DFT results

silicon carbodiimide nitride (Aea2, no. 41), N-site B (BN), Wyckoff 8b site, 1-fold coordinated by C, mean neighbour distance 1.21 Å; HSE06; distance from the B atom to its nearest neighbour, C (charge -1) 1.36 Å; displacement of the B atom from the lattice site (charge -1) 0.17 Å; distance from the B atom to its nearest neighbour, C (charge -2) 1.38 Å; displacement of the B atom from the lattice site (charge -2) 0.65 Å